Simulation summary

We ran PBEsol on tetragonal IrLa₄Zn₃ (P4/mmm) and found that its elastic constant C33 is 86.11 GPa, its elastic constant C44 is 21.34 GPa, its ν_VRH is 0.348, its isotropic aggregate VP is 3.396 km s⁻¹, its isotropic aggregate VS is 1.639 km s⁻¹ and its elastic Debye temperature θD is 189.4 K.